Computed values

| Crystal | Case | Functional | Remark | Result |
|---|---|---|---|---|
| amorphous 2:3:1 indium-gallium-zinc oxide | O atom (bonded to 2 Ga and 2 Zn; 2.92 Å from the defect) at interstitial H (charge -1; as H on metal; nearest metals Ga at 1.9 Å, In at 1.9 Å, Ga at 3.0 Å, Ga at 3.2 Å and Ga at 3.3 Å) | LAK on r2SCAN geometries | such values missed their lab check; a learned potential made the glass; usually not the lowest form at this charge | ¹⁷O quadrupolar coupling constant C_Q 3.02 MHz |
| amorphous ternary oxide containing gallium and zinc in a mole ratio of 5 to 1 | O atom (bonded to 3 Ga; 2.71 Å from the defect) at an O vacancy with one H 2.4 Å away (charge -1; as H on metal; the missing O was bonded to 2 Ga and 1 Zn; the metals nearest to the vacant site are Ga at 1.5 Å, Zn at 1.7 Å, Ga at 2.1 Å, Ga at 2.6 Å and Ga at 2.9 Å) | LAK on r2SCAN geometries | such values missed their lab check; a learned potential made the glass; metals trap two of the electrons | ¹⁷O quadrupolar coupling constant C_Q 5.97 MHz |
| amorphous In-Ga-Zn oxide (In:Ga:Zn = 2:1:3) | O atom (bonded to 1 In and 2 Zn; to 1 In and 3 Zn without the defect; 3.48 Å from the defect) at an O vacancy (charge +2; the missing O was bonded to 1 In, 1 Ga and 2 Zn; nearest metals Zn at 2.1 Å, Zn at 2.3 Å, In at 2.4 Å, Ga at 2.4 Å and Zn at 3.3 Å) | LAK on r2SCAN geometries | such values missed their lab check; a learned potential made the glass | ¹⁷O quadrupolar coupling constant C_Q 2.54 MHz |
| amorphous In-Ga-Zn oxide (In:Ga:Zn = 1:4:1) | O atom (bonded to 1 In and 2 Ga; 2.93 Å from the defect) at an O vacancy holding two H (charge +2; as one H on metal and a hydroxyl; the missing O was bonded to 1 In, 1 Ga and 1 Zn; nearest metals Ga at 2.0 Å, In at 2.2 Å, Zn at 2.2 Å, Ga at 3.2 Å and Ga at 3.8 Å) | HSE06 on r2SCAN geometries | such values missed their lab check; a learned potential made the glass | ¹⁷O quadrupolar coupling constant C_Q 6.08 MHz |
| amorphous Ga-Zn oxide (Ga:Zn = 1:1) | O atom (bonded to 2 Ga and 1 Zn; 3.65 Å from the defect) at interstitial H (charge -1; as H on metal; nearest metals Zn at 1.6 Å, Zn at 1.8 Å, Ga at 2.8 Å, Zn at 2.9 Å and Zn at 2.9 Å) | HSE06 on r2SCAN geometries | such values missed their lab check; a learned potential made the glass; usually not the lowest form at this charge | ¹⁷O quadrupolar coupling constant C_Q 5.97 MHz |
| amorphous Ga2O3 | O atom (bonded to 3 Ga; 2.58 Å from the defect) at an O vacancy (charge +2; the missing O was bonded to 3 Ga; nearest metals Ga at 1.6 Å, Ga at 2.1 Å, Ga at 2.2 Å, Ga at 3.1 Å and Ga at 3.3 Å) | r2SCAN | such values missed their lab check; a learned potential made the glass; includes a lasting rearrangement of the glass | ¹⁷O quadrupolar coupling constant C_Q 5.23 MHz; EFG asymmetry parameter η 0.21 |
| amorphous ternary oxide containing indium and gallium in a mole ratio of 1 to 5 | O atom (bonded to 3 Ga; to 1 In and 3 Ga without the defect; 3.42 Å from the defect) at an O vacancy with two H 4.2 and 7.2 Å away (charge +2; as one H on metal and a hydroxyl; the missing O was bonded to 3 Ga; the metals nearest to the vacant site are Ga at 1.9 Å, Ga at 2.2 Å, Ga at 2.3 Å, Ga at 3.0 Å and Ga at 3.0 Å) | HSE06 on r2SCAN geometries | such values missed their lab check; a learned potential made the glass | ¹⁷O quadrupolar coupling constant C_Q 5.09 MHz |
| amorphous In2O3 | O atom (bonded to 4 In; 3.00 Å from the defect) at interstitial H (charge -1; as H on metal; nearest metals In at 1.9 Å, In at 2.8 Å, In at 2.8 Å, In at 3.1 Å and In at 3.5 Å) | HSE06 on r2SCAN geometries | such values missed their lab check; a learned potential made the glass; usually not the lowest form at this charge | ¹⁷O quadrupolar coupling constant C_Q -3.55 MHz |